Simulation summary

* Be3ZnTe4 (space group No. 215), Ga_{Be} defect, 1 out of 12: HSE06 (remark: doubtful: it includes the strain energy of another functional's geometry) substitution energy 1.40 eV
* ScPtSn (space group P63mc), (10-10) surface, 7.8 Å film: HSE12 (remark: doubtful: it includes the strain energy of another functional's geometry) surface energy 1.74 J/m2
* AuSnAs (space group C2), (100) surface, 10.0 Å film: PBEsol+D3(BJ)+SOC (remark: doubtful: it includes the strain energy of another functional's geometry) surface energy 0.71 J/m2
* Ba4La3YTe8 (space group R-3m), Sr substituting for Ba (site 1 of 2), 1 in 8: mBEEF density of states within about 0.4 eV of the Fermi level 0.622 states/eV per atom